Crystal  Space group  Functional  Result
CsRbIn2I4  C2, No. 5  GGA-PBEsol  longitudinal sound velocity vl (polycrystalline) 1.783 km s⁻¹; vt (polycrystal) 0.835 km s⁻¹; Debye temperature ΘD from the average sound velocity 77.85 K
AlIn2B2As5  Cm, No. 8  HSE  hole effective mass (harmonic mean over directions) 0.162 m0; mixing energy relative to Al3B2As5 and In3B2As5 in the Imm2 structure 0.871 meV/atom